Calculated properties

Q: What does LDA give for La2GaAl2Ge (space group P-6m2) (remark: doubtful: it includes the strain energy of another functional's geometry)?
A: The formation energy is -0.65 eV per atom.

Q: What does optB88-vdW give for β-MoB (space group Cmcm)?
A: The density of states within about 0.2 eV of the Fermi level is 0.464 states/eV per atom and the mean Fermi velocity is 5.659 10⁵ m/s.

Task: estimate the HSE06 result for SrRu2GaAs (space group I4mm).
Answer: theoretical band gap 0.00 eV

Q: What does r2SCAN give for MgCdHg₃O₅ (space group P1, no. 1)?
A: The density is 8.571 g/cm³, the lattice constant a is 5.311 Å, the lattice constant c is 6.250 Å, the mean distance from Cd to its 4 nearest neighbours is 2.191 Å and the mean distance from Hg to its 4 nearest neighbours is 2.331 Å.

Task: estimate the PET-OMat-S (machine-learned potential) result for InGaAl₄P₂Sb₄ (space group Cm, no. 8).
Answer: shear modulus (Hill average) 30.66 GPa, Young's modulus (Hill average) 77.35 GPa, highest zone-centre vibration of the computed cell 412.0 cm⁻¹, energy of mixing from GaAl2PSb2 and InAl2PSb2 in the Imm2 structure 0.933 meV/atom, Poisson's ratio (Hill average) 0.261 and Vickers hardness (empirical estimate) 4.630 GPa

Task: estimate the HSE06 result for InAl5P3Sb3 (space group P3m1).
Answer: theoretical band gap 0.29 eV

Q: What does LDA give for AgAuIn₄ (space group P4/mmm, no. 123)?
A: The density of states within about 0.2 eV of the Fermi level is 0.377 states/eV per atom.

Q: What does vdW-DF2 give for HgMg₃STe₃ (space group Amm2, no. 38)?
A: The hole mass (harmonic mean over directions) is 0.199 m_e.

Q: What does r2SCAN give for Ti₂RhPtZn₂ (space group P6̄m2, no. 187)?
A: The density of states within about 0.2 eV of the Fermi level is 0.800 states/eV per atom, the shear modulus (Hill average) is 47.20 GPa, the Young's modulus (Hill average) is 129.8 GPa, the elastic constant C11 is 279.1 GPa, the elastic constant C12 is 171.0 GPa and the elastic constant C13 is 97.89 GPa.

Task: estimate the vdW-DF-C09 result for NaICl₆ (space group R3̄, no. 148).
Answer: formation energy -1.04 eV per atom

Q: What does optB88-vdW give for ZrWSe3Te (space group P3m1) (at 4 GPa)?
A: The density of states within about 0.2 eV of the Fermi level is 0.497 states/eV per atom.

Q: What does WC give for WNbMoAl (space group P4mm, no. 99) (in the TiNbMoAl lattice)?
A: The density of states within about 0.2 eV of the Fermi level is 0.970 states/eV per atom and the mean Fermi velocity is 2.752 10⁵ m/s.

Q: What does HSE06 give for Hf₄RhIn (space group P4/mmm, no. 123) (+2.4% (001) biaxial strain)?
A: The theoretical band gap is 0.00 eV.

Task: estimate the PBEsol result for WMo₈ (space group I4/mmm, no. 139) (+2.4% (100) biaxial strain).
Answer: lowest optical phonon at the zone centre (negative if imaginary) 116.4 cm⁻¹

Q: What does r2SCAN give for Zr₂In (space group P6₃/mmc, no. 194)?
A: The density of states within about 0.2 eV of the Fermi level is 1.002 states/eV per atom, the Drude plasma energy (mean over directions) is 3.853 eV, the Drude plasma energy (in the basal plane) is 2.955 eV, the Drude plasma energy (along c) is 5.202 eV, the resistivity times mean free path, ρλ (mean over directions) is 12.11 10⁻¹⁶ Ω m² and the resistivity times mean free path, ρλ (in the basal plane) is 18.98 10⁻¹⁶ Ω m².

Q: What does LDA give for ZrSn₂S₃Se₃ (space group P3m1, no. 156)?
A: The theoretical band gap is 0.30 eV.